{"formula": "amorphous indium-gallium oxide (2:1 In:Ga)", "case": "In atom (neighbours O at 2.02, 2.10, 2.11, 2.20 and 2.27 Å; nearest metal Ga at 3.17 Å; 5.28 Å from the defect) at an O vacancy (charge +1; the missing O was bonded to 1 In and 2 Ga; nearest metals Ga at 2.1 Å, Ga at 2.5 Å, In at 2.6 Å, In at 3.3 Å and Ga at 3.3 Å)", "xc": "LAK on r2SCAN geometries", "remark": "not checked against measurements; a learned potential made the glass; it may ionize in a larger cell; the isotropic part lacks core polarization; this form is never the stable one in HSE06", "¹¹⁵In hyperfine tensor average (Axx + Ayy + Azz)/3 [MHz]": 204, "smallest-magnitude principal value of the ¹¹⁵In hyperfine tensor [MHz]": 201, "principal value of A(¹¹⁵In) with the second-largest magnitude [MHz]": 201, "largest-magnitude eigenvalue of the In-115 hyperfine matrix [MHz]": 210}
{"formula": "clean W(110)", "case": "MoOF4 adsorbed on a full inhibitor layer of bis(dimethylamino)dimethylsilane (bound by SiMe2(NMe2)2 → SiC4H12N* + C2H6N*; 1.3 per nm²), in-plane cell area 1.48 nm²", "xc": "rev-vdW-DF2//r2SCAN+rVV10", "remark": "not checked against measurements", "adsorption energy for molecular (undissociated) adsorption, negative if favorable [eV]": -1.23}
{"formula": "the aqueous cleavage of the In-N bond of In(OH)2(H2O)-NHIn(OH)2(H2O) (a cluster model of InN) by H3PO4", "case": "3 further explicit waters, etchant at 1 mol/L, an alternative to the lowest path found, a path on which the metal first binds the new group", "xc": "ωB97M-V/C-PCM//B3LYP-D4", "remark": "this method missed its lab check; the metal has fewer neighbors than in many solids, so may react far more easily than its film; the metal may hold too few waters; ωB97M-V's barriers on metals are below measured ones; forms with a further bridge, which can be much lower, were left out", "ΔG‡ at 25 °C (maximum rise in G from the reactants or any prior minimum) [kJ/mol]": 88.3}
{"formula": "beta-gallium oxide", "sg": "C2/m", "case": "point defect Fe_Ga, charge 0, spin 5/2, on the Ga site with 6 O at a mean 2.00 Å, about Cs symmetry, nucleus: O with 2 Ga at 1.83 to 1.95 Å and 1 Fe at 1.96 Å, 1.96 Å from the atom with the most spin, mean of 2 alike", "xc": "HSE", "isotropic part of the ¹⁷O hyperfine tensor [MHz]": -13.3, "b(¹⁷O) in A∥ = a + 2b [MHz]": -2.55, "¹⁷O nuclear quadrupole coupling e²Qq/h [MHz]": 4.38, "asymmetry parameter of the electric-field-gradient (EFG) tensor": 0.69, "Voronoi spin population of the atom [electrons]": 0.136, "l = 0 projected spin population in the atom's PAW sphere [electrons]": 0.008}